We ran DFT-r2SCAN on La2OsRhSi4 (Amm2, No. 38) (-1% uniaxial strain along [100]) and found that its density of states within about 0.2 eV of the Fermi level is 0.397 states/eV per atom, its energy relative to the unstrained cell is 1.177 meV/atom and its uniaxial stress, positive in tension is -1.889 GPa.
When B20 PtAl (P213, No. 198) is calculated with rev-vdW-DF2, the density of states within about 0.2 eV of the Fermi level is 0.210 states/eV per atom.
When CaMn2C2 (Fddd) (no spin) is calculated with v2-sregTM, the density of states within about 0.2 eV of the Fermi level is 1.034 states/eV per atom.
We ran MS2 on FeCoNi2 (Pmm2, No. 25) (+2.25% shear strain between [001] and [100]) and found that its density of states within about 0.2 eV of the Fermi level is 0.406 states/eV per atom, its spin polarisation near the Fermi level is -26.65 % and its largest spin moment on one atom is 2.934 μB.
We ran optB88-vdW on AuGa4Sb (R-3m, No. 166) (on the lattice of AuSn4Sb) and found that its density of states within about 0.2 eV of the Fermi level is 0.481 states/eV per atom.
When monoclinic tantalum(IV) telluride (C2/m, No. 12) (at 3 GPa) is calculated with rev-vdW-DF2, the density of states within about 0.2 eV of the Fermi level is 0.367 states/eV per atom.
We ran DFT-r2SCAN on Ti2CSn MAX phase and found that its density of states within about 0.2 eV of the Fermi level is 0.442 states/eV per atom.
We ran DFT-PBEsol on Ti4SnSiC2 (P-6m2, No. 187) (-1% uniaxial strain along [11-20]) and found that its density of states within about 0.2 eV of the Fermi level is 0.398 states/eV per atom, its energy relative to the unstrained cell is 1.074 meV/atom and its uniaxial stress, positive in tension is -2.553 GPa.
When Ti2V4Pd3 (Fmm2, No. 42) (+4.5% shear strain between [010] and [001]) is calculated with DFT-r2SCAN, the density of states within about 0.2 eV of the Fermi level is 1.263 states/eV per atom, the energy relative to the unstrained cell is 7.399 meV/atom and the shear stress is 3.557 GPa.
We ran DFT-PBEsol on Ba2RuCdN (P4/mmm) (on the lattice of Ba2RuZnN) and found that its density of states within about 0.2 eV of the Fermi level is 0.496 states/eV per atom, its shear modulus (Hill average) is 30.70 GPa, its Young's modulus (Hill average) is 80.44 GPa, its elastic constant C11 is 118.4 GPa, its elastic constant C12 is 14.18 GPa and its elastic constant C13 is 36.32 GPa.
We ran DFT (LDA) on Pd5Ag2Te (I4mm, No. 107) (+2.4% uniaxial strain along [001], other dimensions held) and found that its density of states within about 0.2 eV of the Fermi level is 0.515 states/eV per atom.
When CrRu3 (Pmm2, No. 25) is calculated with LDA (VWN), the density of states within about 0.2 eV of the Fermi level is 0.996 states/eV per atom and the mean Fermi velocity is 3.862 10⁵ m/s.
When VPt4Si5 (P3m1, No. 156) (+2.4% biaxial strain in the (0001) plane) is calculated with r2SCAN+SOC, the density of states within about 0.2 eV of the Fermi level is 0.340 states/eV per atom, the energy relative to the unstrained cell is 17.71 meV/atom and the mean in-plane stress, positive in tension is 7.195 GPa.
We ran DFT (LDA) on NiPtSe2 (Pnnm) and found that its density of states within about 0.2 eV of the Fermi level is 0.601 states/eV per atom.
We ran DFT-PBEsol on Ti3Te4 (C2/m, No. 12) (on the lattice of Ga3Te4) and found that its density of states within about 0.2 eV of the Fermi level is 0.991 states/eV per atom, its spin polarisation near the Fermi level is 81.23 % and its largest spin moment on one atom is 1.237 μB.
We ran vdW-DF-cx on PtCu3Al (Imm2, No. 44) and found that its density of states within about 0.2 eV of the Fermi level is 0.312 states/eV per atom.
When BaAu (Pnma, No. 62) is calculated with SCAN, the density of states within about 0.2 eV of the Fermi level is 0.634 states/eV per atom.
When β-Sn (I41/amd) is calculated with DFT-HSE06, the density of states within about 0.2 eV of the Fermi level is 0.402 states/eV per atom and the mean Fermi velocity is 14.52 10⁵ m/s.
When Hf4AuHgC2 (P-6m2, No. 187) is calculated with MS-B86bl, the density of states within about 0.2 eV of the Fermi level is 0.491 states/eV per atom.
When Y2RePt3Si4 (P-4m2, No. 115) (+4.5% biaxial strain in the (001) plane, other dimensions held) is calculated with v2-sregTM, the density of states within about 0.2 eV of the Fermi level is 0.388 states/eV per atom.
When Pd3In2 (P-3m1) is calculated with AM05, the density of states within about 0.2 eV of the Fermi level is 0.455 states/eV per atom.
We ran DFT-r2SCAN on TiPt7 (I4/mmm, No. 139) (+1% biaxial strain in the (001) plane) and found that its density of states within about 0.2 eV of the Fermi level is 0.875 states/eV per atom, its energy relative to the unstrained cell is 2.713 meV/atom and its mean in-plane stress, positive in tension is 2.951 GPa.
When Ca3MgZn3 (Imm2, No. 44) is calculated with DFT-HSE06, the density of states within about 0.2 eV of the Fermi level is 0.566 states/eV per atom.
When elemental ruthenium (Ru) (Fm-3m, No. 225) is calculated with rSCAN, the density of states within about 0.2 eV of the Fermi level is 1.044 states/eV per atom and the mean Fermi velocity is 7.083 10⁵ m/s.